Task: estimate the HSE06 result for the (F_O–N_O) defect complex in anatase titanium dioxide [I41/amd] (remark: F_O–N_O(+6) has rearranged away from the named sites; F_O–N_O(+6) may not be converged).
Answer: transition level ε(6+/0) measured from the VBM 2.07 eV and transition level ε(6+/0) measured down from the CBM 1.58 eV

Q: What does HSE06 give for As on Ga's site next to Mg on Ga's site in zinc-blende GaAs [F-43m]?
A: The transition level ε(+/0) measured from the VBM is 0.74 eV, the transition level ε(+/0) measured down from the CBM is 0.61 eV, the transition level ε(0/-) measured from the VBM is 1.09 eV and the transition level ε(0/-) measured down from the CBM is 0.25 eV.